At the HSE06+D3(BJ) level, a bismuth dopant on a mercury site (BiHg) in montroydite (HgO) (space group No. 62) (site fraction 1/16) shows a calculated widest gap near the Fermi level of 1.111 eV and a calculated gap between filled and empty levels of 0.000 eV. When undoped HgO (Pnma) is measured, the band gap is 2.15 eV (300 K).
At the DFT-PBEsol level, an indium dopant on a germanium site (InGe) (site 3 of 3) in K2Cu3Ge5O14 (space group No. 2) (site fraction 1/5) shows a calculated widest gap near the Fermi level of 0.404 eV and a calculated gap between filled and empty levels of 0.084 eV.
According to r²SCAN0, a selenium dopant on a sulfur site (SeS) (next to 1 As and 3 Bi) in Bi3AsS6 (space group No. 36) (site fraction 1/24) has a calculated widest gap near the Fermi level of 2.817 eV and a calculated gap between filled and empty levels of 2.817 eV.
At the evGW0@r²SCAN level, Be substituting for C in MgC2 (space group P42/mnm) (1 in 32) shows a calculated widest gap near the Fermi level of 3.324 eV and a calculated gap between filled and empty levels of 3.324 eV.
At the DFT-HSE06 level, a neutral calcium antisite on the cesium site (CaCs) in Cs2CaMnF6 (space group No. 225) (simulation box of 30 atoms) shows a calculated widest gap near the Fermi level of 3.461 eV, a calculated gap between filled and empty levels of 1.111 eV, a net spin moment of the cell of 14 μB and a largest spin moment on one atom of 4.650 μB.
According to DFT-r2SCAN, a neutral zinc antisite on the tellurium site (ZnTe) in Cd2ZnS2Te (space group No. 8) (simulation box of 36 atoms) has a calculated widest gap near the Fermi level of 0.757 eV and a calculated gap between filled and empty levels of 0.757 eV.
According to DFT-r2SCAN, Na substituting for Sr (8-fold site) in Sr3Sc2O6 (space group I4/mmm) (1 in 9) (remark: doubtful: the moment doesn't fit the electron count, so bands are partly filled on this k-mesh) has a calculated widest gap near the Fermi level of 3.193 eV and a calculated gap between filled and empty levels of 0.000 eV.
According to DD-r²SCANH, Cr substituting for Mn in KMnCO3F (space group P-6c2) (1 in 6) (remark: not the ground state) has a calculated widest gap near the Fermi level of 6.340 eV, a calculated gap between filled and empty levels of 6.340 eV, a net spin moment of the cell of 29 μB and a largest spin moment on one atom of 4.473 μB.